First-principles data

- sodium tetraiodoaluminate (NaAlI4) (space group I-4): DFT (LDA) E_f -1.24 eV/atom
- Rb3Al2GaBi3H3 (space group R3): SevenNet-0+D3(BJ) (machine-learned potential) min. optical phonon freq. at Γ (imag. as negative) 43.21 cm⁻¹
- trigonal barium disilicide, +0.75% biaxial strain in the (0001) plane: PBEsol+D3 electronic DOS in a window of about ±0.2 eV centered on the Fermi energy 0.382 states/eV per atom, ⟨v_F⟩ 5.936 10⁵ m/s, strain energy 1.221 meV atom⁻¹, mean in-plane stress σ_∥ (positive = tensile) 0.936 GPa
- Zn3ZrTi2N6 (space group P31m): DFT-r2SCAN calculated bandgap 1.69 eV